We ran r2SCAN+rVV10 with HSE06 band edges on tetragonal HgCdTe₂ (112) [zincblende (110)] on tetragonal CuGaS₂ (110) and found that its valence band lineup (HgCdTe₂ measured from CuGaS₂) is 0.470 eV and its conduction band lineup (HgCdTe₂ measured from CuGaS₂) is -1.28 eV.
We ran r2SCAN+rVV10 with HSE06 band edges on cubic BP (111)B on hexagonal BN (0001) and found that its valence band lineup (BP measured from BN) is 1.02 eV and its conduction band lineup (BP measured from BN) is -2.55 eV.